At the GGA-PBEsol level, Sr2RuGa (R3m) shows a formation energy per atom of -0.17 eV/atom.
According to r2SCAN+SOC, monoclinic Ca4N4SeS (C2) has a formation energy per atom of -1.25 eV/atom.